DFT results

1. single Mn adatom on the Rh(111) surface: RPBE (remark: the same calculation in r2SCAN+rVV10 missed its lab check on barriers) adatom migration barrier for hopping in the most favourable direction 0.113 eV
2. Cu monomer on Al(111) with a quarter of the first-layer atoms replaced by W: r²SCAN+rVV10 (remark: not checked against measurements; the adatom is metastable, as it's lower once it enters or rearranges the surface; the added element's arrangement is assumed) adatom migration barrier for hopping in the most favourable direction 0.383 eV, surface exchange barrier 0.248 eV
3. isolated Fe adatom on Cl-terminated Si(100)-(2×1) (one Cl per dimer atom): r²SCAN+rVV10 (remark: this method missed its lab check on barriers; the search for paths was incomplete; the adatom is metastable, as it's lower once it enters or rearranges the surface; it may sink or react before it hops; it lies within the top layers, so is no ordinary adatom; may depend on the cell and k-mesh) adatom migration barrier for hopping in the most favourable direction 0.899 eV, hopping diffusion barrier along the second easiest direction 0.910 eV